Simulation summary

compound & space group & case & method & result \\
\hline
Sc$_{3}$YO$_{6}$ & P2$_{1}$/m & O interstitial & r2SCAN, against HSE06's band edges & acceptor level above the VBM 2.20 eV; trap depth of the deepest defect level, relative to the nearest band edge 2.07 eV \\
triclinic CaGe$_{2}$O$_{5}$ & - & substitutional Na on the Ca site & r2SCAN, against HSE06's band edges & acceptor level above the VBM 1.48 eV \\